First-principles data

r2SCAN+rVV10 predicts that a bilayer of GaSe-type GaInS2 (S-In-Ga-S from the bottom) on GaSe with its upper layer shifted 7/12 of the cell's long diagonal from AbbA AbbA stacking (sites lettered from the bottom, anions in capitals, strained to a common lattice, AbbA BccB is at 1/3) (remark: not checked against measurements) has an energy relative to AbbA BccB stacking of 6.44 meV per unit cell, an interlayer spacing between the facing atomic planes of 3.251 Å and an electrostatic potential step (vacuum above minus below) of 335.0 mV.

r2SCAN+rVV10 predicts that a bilayer of GaSe-type GaInSe2 (Se-In-Ga-Se from the bottom) on GaSe-type GaInSe2 (Se-Ga-In-Se from the bottom) midway between AbbA BccB and AbbA CaaC stacking (site order: bottom to top, uppercase = anion) (remark: not checked against measurements) has an energy relative to AbbA BccB stacking of 14.70 meV per unit cell and an interlayer spacing between the facing atomic planes of 3.304 Å.

optB86b-vdW predicts that a bilayer of GaSe-type In2SSe (S-In-In-Se from the bottom) in AbbA AbbA stacking (sites lettered from the bottom, anions in capitals) (remark: not checked against measurements; sensitive to the choice of valence shells) has an energy relative to AbbA BccB stacking of 91.26 meV per unit cell and an interlayer spacing between the facing atomic planes of 3.709 Å.